We ran optB86b-vdW on r2SCAN geometries on Pt diffusing by the vacancy mechanism in Ti2AlC (space group P6_3/mmc) (substitutional on the Al site, paired with V_Al) (remark: the same calculation in r2SCAN missed its lab check) and found that its diffusion activation energy at constant vacancy concentration is 0.66 eV. When Rh diffusing by the vacancy mechanism in NbC (space group Fm-3m) (substitutional on the Nb site, paired with V_Nb) is calculated with r²SCAN (remark: this method missed its lab check), the diffusion activation energy at constant vacancy concentration is 4.05 eV. We ran optB86b-vdW on r2SCAN geometries on Bi migration by the vacancy mechanism in Ti2CN (space group I41/amd) (an ordered alloy, on Ti's site, paired with a vacancy of Ti) (remark: the same calculation in r2SCAN missed its lab check) and found that its diffusion activation energy at constant vacancy concentration is 3.84 eV. We ran optB86b-vdW on r2SCAN geometries on K diffusing by the vacancy mechanism in Ni2Al3 (space group P-3m1) (substitutional on the Al site, paired with V_Al) (remark: the same calculation in r2SCAN missed its lab check; an upper bound) and found that its diffusion activation energy at constant vacancy concentration is -0.06 eV. When Ca diffusing by the vacancy mechanism in NbB2 (space group P6/mmm) (substitutional on the Nb site, paired with V_Nb) is calculated with PBEsol on r2SCAN geometries (remark: the same calculation in r2SCAN missed its lab check), the diffusion activation energy at constant vacancy concentration is 6.45 eV. We ran RPBE on r2SCAN geometries on Y diffusing by the vacancy mechanism in TiC (space group Fm-3m) (substitutional on the Ti site, paired with V_Ti) (remark: the same calculation in r2SCAN missed its lab check; an upper bound; a lower path may be missing) and found that its diffusion activation energy at constant vacancy concentration is 4.26 eV. When Pd diffusing by the vacancy mechanism in PtAl2 (space group Fm-3m) (substitutional on the Al site, paired with V_Al) is calculated with optB86b-vdW on r2SCAN geometries (remark: the same calculation in r2SCAN missed its lab check), the diffusion activation energy at constant vacancy concentration is 0.85 eV. When Mo diffusing by the vacancy mechanism in AuAl2 (space group Fm-3m) (substitutional on the Al site, paired with V_Al) is calculated with r²SCAN (remark: this method missed its lab check; may not be converged with the cell's size), the diffusion activation energy at constant vacancy concentration is 1.00 eV. We ran RPBE on r2SCAN geometries on W diffusing by the vacancy mechanism in HfC (space group Fm-3m) (substitutional on the Hf site, paired with V_Hf) (remark: the same calculation in r2SCAN missed its lab check; a lower path may be missing) and found that its diffusion activation energy at constant vacancy concentration is 5.08 eV. We ran PBEsol on r2SCAN geometries on V migration by the vacancy mechanism in Mo3Si (space group Pm-3n) (on Mo's site, paired with a vacancy of Mo) (remark: the same calculation in r2SCAN missed its lab check) and found that its diffusion activation energy at constant vacancy concentration is 3.01 eV. When Mo diffusing by the vacancy mechanism in RuAl (space group Pm-3m) (starting from Mo_Ru + V_Ru, lowest-energy pair with Mo moved to the Al site) is calculated with r²SCAN (remark: this method missed its lab check; an upper bound), the diffusion activation energy at constant vacancy concentration is 2.08 eV. When Ta diffusing by the vacancy mechanism in IrO2 (space group P4_2/mnm) (substitutional on the Ir site, paired with V_Ir) is calculated with PBEsol on r2SCAN geometries (remark: the same calculation in r2SCAN missed its lab check; a lower path may be missing), the diffusion activation energy at constant vacancy concentration is 4.35 eV. We ran PBEsol on r2SCAN geometries on Os diffusing by the vacancy mechanism in W2C (space group P-31m) (substitutional on the W site, paired with V_W) (remark: the same calculation in r2SCAN missed its lab check) and found that its diffusion activation energy at constant vacancy concentration is 2.52 eV. We ran r²SCAN on Co diffusing by the vacancy mechanism in TiSi2 (space group Fddd) (Co substituting for Si with an Si vacancy as the initial state, lowest-energy solute-vacancy complex placing Co on an Ti site, a < b < c setting) (remark: this method missed its lab check; an upper bound) and found that its diffusion activation energy at constant vacancy concentration is 0.46 eV. When La diffusing by the vacancy mechanism in RhAl (space group Pm-3m) (substitutional on the Al site, paired with V_Al) is calculated with RPBE on r2SCAN geometries (remark: the same calculation in r2SCAN missed its lab check; an upper bound), the diffusion activation energy at constant vacancy concentration is 1.49 eV. When Hf migration by the vacancy mechanism in TaN (space group P-6m2) (on Ta's site, paired with a vacancy of Ta) is calculated with PBEsol on r2SCAN geometries (remark: the same calculation in r2SCAN missed its lab check), the diffusion activation energy at constant vacancy concentration is 3.55 eV. We ran r²SCAN on V migration by the vacancy mechanism in MoP (space group P-6m2) (on Mo's site, paired with a vacancy of Mo) (remark: this method missed its lab check) and found that its diffusion activation energy at constant vacancy concentration is 3.98 eV. We ran PBEsol on r2SCAN geometries on Os diffusing by the vacancy mechanism in Ta2N (space group P-31m) (substitutional on the Ta site, paired with V_Ta) (remark: the same calculation in r2SCAN missed its lab check) and found that its diffusion activation energy at constant vacancy concentration is 2.94 eV. When Al diffusing by the vacancy mechanism in TiSi (space group Pnma) (Si-site substitution plus Si vacancy, b < c < a cell convention) is calculated with r²SCAN (remark: this method missed its lab check), the diffusion activation energy at constant vacancy concentration is 3.09 eV. When Au migration by the vacancy mechanism in IrAl (space group Pm-3m) (on Al's site, paired with a vacancy of Al) is calculated with RPBE on r2SCAN geometries (remark: the same calculation in r2SCAN missed its lab check; may not be converged with the cell's size), the diffusion activation energy at constant vacancy concentration is 2.36 eV. We ran optB86b-vdW on r2SCAN geometries on Sb diffusing by the vacancy mechanism in TaSi2 (space group P6_222) (substitutional on the Si site, paired with V_Si) (remark: the same calculation in r2SCAN missed its lab check) and found that its diffusion activation energy at constant vacancy concentration is 0.47 eV. When Ru diffusing by the vacancy mechanism in ScAl (space group Pm-3m) (starting from Ru_Sc + V_Sc, lowest-energy pair with Ru moved to the Al site) is calculated with r²SCAN (remark: this method missed its lab check; the whole cell distorts, so it may depend on the cell's size; may not be converged with the cell's size; an upper bound), the diffusion activation energy at constant vacancy concentration is 1.33 eV.